Calculated properties

At the DFT (r2SCAN) level, rhombohedral GeHfPZr (space group R3m) shows a ΔEf of -1.0 eV per atom.

At the vdW-DF3-opt1 level, tetragonal InN4ScY2 (space group P4/mmm) shows a ΔEf of -1.5 eV per atom.

According to rev-vdW-DF2, orthorhombic PtW5 (space group Cmmm) (remark: doubtful: it includes the strain energy of another functional's geometry) has a ΔEf of 0.1 eV per atom.

According to hybrid DFT (HSE06), tetragonal AuCuIn4 (space group P4/mmm) has a ΔEf of -0.2 eV per atom.

According to optB88-vdW, tetragonal Pt2ScY (space group P4/mmm) (remark: doubtful: it includes the strain energy of another functional's geometry) has a ΔEf of -1.3 eV per atom.

According to DFT-LDA, Mg3ZnSi2 (space group Pn-3m) has a ΔEf of 0.0 eV per atom.

At the DFT-LDA level, trigonal HfSSe3Sn (space group P3m1) (remark: doubtful: it includes the strain energy of another functional's geometry) shows a ΔEf of -0.9 eV per atom.

At the MACE-MPA-0 (machine-learned potential) level, orthorhombic GeO4Rh (space group Cmmm) shows a ΔEf of -1.3 eV per atom.